Simulation summary

Nb2W2S5TeSe2 (Pm) / PET-OMat-S (machine-learned potential) (remark: doubtful: it includes the strain energy of another functional's geometry) / energy of mixing from Nb2W2S5Se3 and Nb2W2S5Te3 in the Pm structure 0.468 meV/atom